Calculated properties

Sn$_2$Sc$_8$SeS$_5$ in Immm, #71 by PBEsol → formation energy per atom -1.56 eV/atom
Pd$_2$CrV$_5$ in P$\bar{4}$m2, #115 by r²SCAN (remark: doubtful) → formation energy per atom -0.11 eV/atom
NiPd$_5$ in P4/mmm, #123 by HSE06 (remark: doubtful: it includes the strain energy of another functional's geometry) → formation energy per atom -0.14 eV/atom
Ni$_4$PtFeMn$_4$ in P4mm, #99 by PET-OMat-S (machine-learned potential) (remark: doubtful: it relaxed to a cell whose proportions differ from the given one's by over 8%) → formation energy per atom -0.05 eV/atom
AlIn$_4$AsSb$_4$ in Imm2, #44 by r²SCAN → formation energy per atom -0.26 eV/atom
W$_4$TaTi$_3$ in Cmm2, #35 by r²SCAN+SOC (remark: doubtful: it includes the strain energy of another functional's geometry) → formation energy per atom 0.01 eV/atom
NbMoVS$_6$ in Cm, #8 by r²SCAN-L (remark: doubtful: it includes the strain energy of another functional's geometry) → formation energy per atom -1.05 eV/atom
Ga$_3$NiSc$_3$Ge$_2$ in P$\bar{6}$2m, #189 by HSE06 (remark: doubtful: it includes the strain energy of another functional's geometry) → formation energy per atom -0.75 eV/atom
Sc2Te3 in R-3 by SCAN+rVV10 → formation energy per atom -1.36 eV/atom
ZrTl$_2$Se$_3$ in P2$_1$/m, #11 by HSE06 → formation energy per atom -1.03 eV/atom
perovskite SrIrO3 in Pnma by SevenNet-l3i5 (machine-learned potential) → formation energy per atom -1.57 eV/atom
SrSbVO5 in P-1 by r²SCAN → formation energy per atom -2.57 eV/atom
SrCsSbBr$_6$ in P312, #149 by vdW-DF2 (remark: doubtful: it includes the strain energy of another functional's geometry) → formation energy per atom -1.67 eV/atom
In$_2$Ti$_8$N$_4$SeS in Imm2, #44 by HSE06 (remark: doubtful: it includes the strain energy of another functional's geometry) → formation energy per atom -1.36 eV/atom
SnSO$_5$ in C2/c, #15 by PBEsol → formation energy per atom -1.50 eV/atom
Al$_9$Ag$_2$CuTi$_3$ in R3, #146 by MACE-MPA-0 (machine-learned potential) → formation energy per atom -0.05 eV/atom
IrSr$_4$O$_6$ in R$\bar{3}$c, #167 by r²SCAN → formation energy per atom -2.52 eV/atom
Hg$_3$CdTe$_4$ in Amm2, #38 by MS-PBEl → formation energy per atom -0.24 eV/atom
CdZn$_3$SSe$_2$Te in Ima2, #46 by PBEsol → formation energy per atom -0.56 eV/atom
Cu$_4$NiIr in P4/mmm, #123 by SevenNet-l3i5 (machine-learned potential) → formation energy per atom 0.07 eV/atom
HgCdOSe in Pca2$_1$, #29 by MACE-MPA-0 (machine-learned potential) → formation energy per atom -0.59 eV/atom
Ru$_6$Ta$_5$Zr in P2/m, #10 by r²SCAN+SOC (remark: doubtful: it includes the strain energy of another functional's geometry) → formation energy per atom -0.43 eV/atom
Ba2ZnSeO6 in Fm-3m by BEEF-vdW → formation energy per atom -1.78 eV/atom
Sn$_3$PbSe$_4$ in Cmmm, #65 by PBEsol → formation energy per atom -0.47 eV/atom